[DFT-PBEsol] SrCo2GeP [I4mm]: E_form = -0.69 eV atom⁻¹
[SevenNet-l3i5 (machine-learned potential)] Zn₃CdS₄ [Pm]: E_form = -0.76 eV atom⁻¹